r²SCAN+rVV10 gives YScN$_2$ (yttrium scandium nitride) (R$\bar{3}$m, No. 166) a density of 5.20 g/cm^3, an energy relative to competing phases of 58 meV per atom and a cohesion energy of 6.63 eV per atom.